Q: What does r²SCAN+rVV10 give for the point defect Mn_W in RbWCl6 (rubidium tungsten chloride) (R-3m) (1 out of 4) (remark: doubtful: the cells may be in different spin or electronic states, so their differences needn't come from the stated change)?
A: The density of states within about 0.4 eV of the Fermi energy is 0.239 states/eV per atom.

Task: estimate the HSE06 result for the point defect Mo_In in zincblende InP (1 out of 16) (remark: doubtful: it includes the strain energy of another functional's geometry).
Answer: energy of substitution 2.3 eV

Q: What does HSE06 give for a vanadium atom occupying a W lattice site (site 2 of 2) in TaNbW2Se8 (tantalum niobium tungsten selenide) (P3m1) (1 out of 8) (remark: doubtful: it includes the strain energy of another functional's geometry)?
A: The energy of substitution is -0.2 eV.

Task: estimate the r²SCAN+D3(BJ)-ATM result for the point defect As_Se (next to 1 Cd and 3 Hg) in Cd2HgSSe2 (P3m1) (1 out of 8).
Answer: energy of substitution 1.4 eV

Q: What does r²SCAN+rVV10 give for the (001) surface of MgMnF4 (magnesium manganese fluoride) (C2/c) (7.3 Å thin film)?
A: The largest on-site spin moment is 4.322 μ_B.

Task: estimate the BEEF-vdW result for the (100) surface of YFeSi (yttrium iron silicide) (P4/nmm) (8.0 Å thin film).
Answer: density of states within about 0.2 eV of the Fermi energy 1.011 states/eV per atom, spin polarization ratio near the Fermi energy -28.61 % and largest on-site spin moment 1.208 μ_B

Q: What does r2SCAN give for the point defect Zn_Mo in majindeite (Mg2Mo3O8) (1 out of 6) (remark: doubtful: a label or description may not fit the structure that was computed)?
A: The unit-cell parameter a is 5.846 Å, the c lattice constant is 10.05 Å, the average nearest-neighbor distance at the 6-coordinate dopant site is 2.082 Å and the change in average atomic volume is -0.221 %.

Task: estimate the WC result for the Pt-Ag-Au-Ga compound Pt2AgAuGa4 (Pm).
Answer: calculated electronic band gap 0.0 eV